Computed values

formula; space group; system; theory; remark; result
CsCrH2F2; R3m; -; r2SCAN+rVV10; -; "ρ 3.31 g/cm³; energy relative to the most stable decomposition products 111 meV per atom; E_coh per atom 3.48 eV/atom"
WTa3C3; R3m; -; r2SCAN+rVV10; -; formation enthalpy -0.58 eV/atom
AuLaAs; P63/mmc; -; r2SCAN meta-GGA; -; formation enthalpy -1.15 eV/atom
CrCuKF6; P4mm; -; r2SCAN+U; -; ρ 3.56 g/cm³
Tl2Au2SnS4; Ibam; -; r2SCAN+rVV10; -; formation enthalpy -0.33 eV/atom
Cs3KCl4; Pm-3m; -; DFT (PBE); -; net magnetization 0.00 μB per atom
AlSiP; Pnma; gap: HSE06, wavelength: 589, thickness: 500; r2SCAN with independent particles and HSE06's gap, where absorption reaches 1 per μm; by direct transitions alone, 0.78 eV above the indirect gap; threshold energy hν for an absorption coefficient of 1 per micron 2.29 eV
Rh2Mn4Ba3As6; I4/mmm; double counting: fixed, kelvin: 600; PBEsol+DMFT at 600 K with a fixed double counting, paramagnetic; -; "DMFT bandgap E_g in the PM phase 0.0 eV; largest long-time local moment (z component, paramagnetic DMFT) 3.7 μ_B; maximum root-mean-square z component of the instantaneous local moment in DMFT 3.85 μ_B"